Calculations on an O atom (bonded to 1 In and 2 Ga; 3.45 Å from the defect) at an O vacancy holding one H (charge +1; as H on metal; the missing O was bonded to 2 Ga and 1 Zn; nearest metals Ga at 1.8 Å, Ga at 2.1 Å, Zn at 2.7 Å, In at 3.6 Å and In at 3.9 Å) in reduced-density amorphous InGaZnO4 (ρ = 5.24 g cm⁻³) with HSE06 on r2SCAN geometries (remark: such values missed their lab check; a learned potential made the glass) yield a ¹⁷O quadrupolar coupling constant C_Q of 3.06 MHz.